With PBEsol at r2SCAN's lattice, we obtain for the C_N–Y_Al complex in aluminium nitride (charge state +3, C1 symmetry) (remark: the structure may be metastable in r2SCAN) a carbon–nitrogen bond distance in the defect center of 1.394 Å.
With r2SCAN+rVV10, we obtain for a C atom (bonded to N and 2 C, and to La of the surface) of intact adsorbed aniline on bare h-La2O3(0001) (adsorbate coverage of 0.83 per nm²) a d_C-N of 1.38 Å, a r(C-C) of 1.41 Å, a C–La(surf) bond length of 3.18 Å and a perpendicular height above the outermost heavy atom of the adsorbate-free substrate of 2.3 Å.